According to PBE, Pt4Pd2GeSi2 (Immm) (remark: doubtful: it includes the strain energy of another functional's geometry) has an energy of formation of -0.60 eV/atom. According to optB88-vdW, TaMoS2Se2 (P3m1) has an energy of formation of -0.95 eV/atom. At the SevenNet-0 (machine-learned potential) level, V6CN2 (P312) shows an energy of formation of -0.85 eV/atom. At the AM05 level, MoO8TiWZr (Pm, No. 6) shows an energy of formation of -2.47 eV/atom. At the PET-MAD-S 1.6 (machine-learned potential) level, In3N7Sc4 (R-3m, No. 166) (R-3m atomic arrangement with 43% mixed pairs) shows an energy of formation of -1.24 eV/atom. According to LDA, As7Ga3In4 (R3m, No. 160) (remark: doubtful: it includes the strain energy of another functional's geometry) has an energy of formation of -0.21 eV/atom. At the SevenNet-0 (machine-learned potential) level, CCrNZr (R3m, No. 160) (remark: not the ground state) shows an energy of formation of -0.68 eV/atom. At the PBEsol level, Al2CuRu (P4/mmm, No. 123) (remark: doubtful: it includes the strain energy of another functional's geometry) shows an energy of formation of -0.50 eV/atom. At the rev-vdW-DF2 level, BiGe2SbTe5 (R3m, No. 160) shows an energy of formation of -0.12 eV/atom. According to PBEsol, Hg3SeTe2 (Imm2, No. 44) has an energy of formation of -0.16 eV/atom. According to PET-MAD-S 1.6 (machine-learned potential), N4Nb2TaTi (R3m, No. 160) has an energy of formation of -1.33 eV/atom. According to PBE, Bi2GdY (R-3m, No. 166) has an energy of formation of -0.92 eV/atom. According to MS2, δ′-NNb (P63/mmc, No. 194) (NiAs-type before relaxation) (remark: doubtful: it includes the strain energy of another functional's geometry) has an energy of formation of -1.09 eV/atom. In experiments on NNb (phase not stated), the formation enthalpy is -56.2 kcal/mol (298 K). According to LAK, a sheet of ScSbSeTe2 has an energy of formation of -0.73 eV/atom. At the MS2 level, CoRh (R-3m, No. 166) (remark: doubtful: it includes the strain energy of another functional's geometry) shows an energy of formation of 0.10 eV/atom. According to PBEsol, Ge6SSe3Te2 (C2/m) has an energy of formation of -0.18 eV/atom.